HfWTi₂O₈ (Cmmm), -3% uniaxial strain along [100], other dimensions held
functional: PBEsol
computed band gap: 0.00 eV

ordered W₀.₂₅Mo₀.₇₅S₂ (Imm2)
functional: mBJ
computed band gap: 1.13 eV